InGaZnO<sub>4</sub> in the amorphous state, Ga atom (bonded to 4 O; 3.06 Å from the defect) at interstitial H (charge +1; as a hydroxyl; nearest metals Ga at 2.4 Å, Zn at 2.6 Å, Ga at 2.6 Å, Ga at 3.1 Å and Zn at 3.1 Å) by r2SCAN (remark: not checked against measurements; a learned potential made the glass; without the cell's charged background, about 0.2 eV higher per unit of positive charge; with the core hole its sign may differ) -> initial-state Ga 1s core-level shift (CLS) from the mean Ga binding energy in the defect-free film 0.19 eV, ΔE<sub>B</sub>(Ga 1s, initial state) with respect to the same site in the defect-free cell 0.34 eV